Computed values

| Crystal | Space group | System | Theory | Remark | Distance from Ta to its nearest atom (at the core, charge 0) [Å] | Löwdin charge of Ta (at the core, charge 0) [e] | Hirshfeld moment of Ta (at the core, charge 0) [μB] | Distance of its best site from the core's centre (charge 0) [Å] | Excess Voronoi volume of its best site in the clean core (charge 0) [%] |
|---|---|---|---|---|---|---|---|---|---|
| Si | Fd-3m | Ta dopant at an Si lattice site, 1/2⟨110⟩{001} Lomer edge dislocation,, Burgers vector 1/2⟨110⟩, line along ⟨110⟩, glide plane (001), core structure: 5/7 ring, one defect per 15.4 Å of line | DFT-r2SCAN | the crystal between the cell's cores is strongly sheared | 2.49 | 0.47 | 0.54 | 4.3 | 1.9 |